DFT results

According to HSE06, Si substituting for Ge in SrCuPtGe2 in I-4m2 (1 in 10) has a near-Fermi-level density of states (DOS, window half-width ≈ 0.4 eV) of 0.367 states/eV per atom.